Calculated properties

DFT (PBEsol) gives TiRuGe (#189) a computed band gap of 0.00 eV.
DFT (PBEsol) gives Sn2GePb5 (Cmm2) (+2% biaxial strain in the (001) plane) a mean atomic volume of 37.6 Å³/atom.
WC gives ZrPSe (#71) a density of states within about 0.2 eV of the Fermi energy of 0.176 states/eV per atom.
DFT (PBEsol) predicts that PbSe$_2$O$_6$ (#14) has an average high-frequency dielectric constant of 4.624 and an isotropically averaged refractive index n(λ → ∞) of 2.150.
hybrid DFT (HSE06) predicts that TaNb$_5$ (#12) has an E$_f$ of 0.00 eV/atom.
Stillinger-Weber (force field) predicts that Zn4SSe2Te (I-42m) has a mean atomic volume of 23.5 Å³/atom.
evGW0@PBEsol predicts that Na$_2$SrGeCl$_6$ (#146) (lattice parameters set to Ag$_2$SrGeCl$_6$ values) has a computed band gap of 6.25 eV.
hybrid DFT (HSE06) predicts that TiMoN$_2$ (#174) (remark: doubtful: it includes the strain energy of another functional's geometry) has an E$_f$ of -1.06 eV/atom.
rVV10 predicts that MnNiPdO6 (P312) has a maximum spin magnetic moment on a single atom of 2.510 Bohr magnetons.
HSEsol gives ZnSbP (#1) a computed band gap of 0.17 eV.
DFT (PBEsol) predicts that AgPd (#123) (3/3 superlattice) has a density of states within about 0.4 eV of the Fermi energy of 0.903 states/eV per atom, a ħω_p (directional average) of 5.386 eV, a ħω_p,ab of 5.739 eV, a Drude plasma frequency for light polarized along c of 4.599 eV, a ⟨ρλ⟩ (orientational average) of 9.240 10⁻¹⁶ Ω m² and an in-plane ρλ product of 7.737 10⁻¹⁶ Ω m².
DFT (r2SCAN) gives La$_3$As$_2$Bi (#164) a compression modulus of 62 GPa.
MACE-MPA-0 (machine-learned potential) gives Na2CdSTe (P3m1) (+3.38% shear strain between [1-100] and [0001]) a lowest Γ-point phonon frequency excluding acoustic modes (imaginary reported as negative) of 65.27 cm⁻¹.
DFT (r2SCAN) gives NbAg$_4$ (#87) (lattice parameters set to NbPd$_4$ values) a density of states within about 0.2 eV of the Fermi energy of 0.926 states/eV per atom.
hybrid DFT (HSE06) predicts that VMo$_2$B$_2$ (#127) has an E$_f$ of -0.67 eV/atom.
r2SCAN+D3(BJ) gives BiYO$_3$ (#148) a mean atomic volume of 15.2 Å³/atom.
HISS+SOC gives Mg$_5$ZnTe$_6$ (#162) (-2% strain applied along the [0001] axis) a computed smallest direct gap of 0.443 eV, an E$_{strain}$ of 2.919 meV/atom and a σ (uniaxial, tension positive) of -1.815 GPa.
PBEsol+D3(BJ) predicts that BeZnS$_2$ (#115) has a Debye temperature from elastic constants of 477.2 K.
AM05 predicts that MoAgNi2 (I-4m2) has a density of states within about 0.2 eV of the Fermi energy of 1.029 states/eV per atom and a mean magnitude of the group velocity on the Fermi surface of 2.291 10⁵ m/s.
rSCAN predicts that Mn$_2$B (#140) has a computed band gap of 0.00 eV. As measured, Mn2B (phase not stated) has a band gap of 0 eV (a metal, no gap).
DFT (r2SCAN) gives MoCu5 (Cmmm) (remark: without LO-TO splitting) a highest phonon wavenumber at q = 0 (without LO–TO splitting) of 262 cm⁻¹.
r2SCAN+rVV10 predicts that HfTiMoCu (#216) has a density of states within about 0.2 eV of the Fermi energy of 0.721 states/eV per atom and a mean magnitude of the group velocity on the Fermi surface of 3.908 10⁵ m/s.
hybrid DFT (HSE06) predicts that ordered Ba$_{0.5}$Sr$_{0.5}$Te (#166) has a computed smallest direct gap of 2.971 eV.
HISS predicts that ZrVRu$_2$ (#225) has a lowest Γ-point phonon frequency excluding acoustic modes (imaginary reported as negative) of 167.0 cm⁻¹.